Calculated properties

crystal  space group  system  functional  E_surf [J/m2]
tetragonal intermetallic Y3Cu2  P4/mbm, no. 127  (310) facet  DFT (r2SCAN)  1.09